First-principles data

## electron-induced dipolar dissociation of gaseous NbF5(OH2) into F⁻ and NbF4(OH2)⁺
r2SCAN-D4//ωB97X-D3(BJ) results
remark: not checked against measurements
thermochemical threshold energy at 0 K: 9.41 eV

## gas-phase reaction AsH2(NEt2) → AsH + HNEt2
ωB97M(2)//PBE0-D3(BJ) results
remark: not checked against measurements; the products need a change of spin
activation enthalpy at 298 K (one step): 171.7 kJ/mol